Task: estimate the transition-state theory on HSE06-D3(BJ)//r2SCAN+rVV10 result for the reaction O-H* + Ru(EtCp)(NC4H4) → O-Ru(EtCp)* + pyrrole (Ru(EtCp)(NC4H4) = (ethylcyclopentadienyl)(pyrrolyl)ruthenium) at a full inhibitor layer of acetic acid (bound by AcOH + OH* → C2H3O2* + H2O; 3.4 per nm²), less one molecule per cell, on amorphous SiO2 with 4.1 OH per nm² (1.45 nm² cell, gas at 10 Pa) (remark: not checked against measurements; one patch of a glass that a learned potential made; the slab has a lower form; with estimated vibrations).
Answer: log10 of the net rate per site in s⁻¹ at 150 °C, for this reaction in the absence of competing ones -8.3, log10 of the net rate per site in s⁻¹ at 250 °C, for this reaction in the absence of competing ones -7.1 and log10 of the net rate per site in s⁻¹ at 350 °C, for this reaction in the absence of competing ones -6.3